We ran DFT (r2SCAN) on EuAu4Cd2 (I4/mmm) and found that its maximum on-site magnetic moment is 6.79 μB, its magnetization is 0.57 T, its Fermi-level spin polarization magnitude is 31 % and its magnetic energy difference ΔE = E_other − EFM (lowest-energy other order) is 6 meV per magnetic atom.